DFT results

gaseous AlC8H22N3, the monomer of Al2(NHtBu)2(NMe2)4, from the crystal with space group P21/c, 2 formula units per primitive cell
functional: rev-vdW-DF2
dipole moment: 0.44 D

gaseous SiCl3(hfac), hfac: hexafluoroacetylacetonato
functional: PBE0-D3(BJ)
dipole moment: 0.97 D
HOMO energy: -8.72 eV
calculated HOMO-LUMO gap: 5.58 eV
zero-point energy: 192.7 kJ/mol
standard entropy at 298 K: 575 J/(mol K)
harmonic wavenumber of the strongest infrared band: 1244 cm-1

gaseous W(CH2SiH2CH2SiH2Cl)Cl4
functional: ωB97X-D3(BJ)
dipole moment: 0.71 D

gaseous Sn(tBu)2(OAc)2, from the crystal with space group P21/c, 4 formula units per primitive cell
functional: rev-vdW-DF2
dipole moment: 0.30 D
mean Sn-O bond length: 2.161 Å
mean Sn-C bond length: 2.220 Å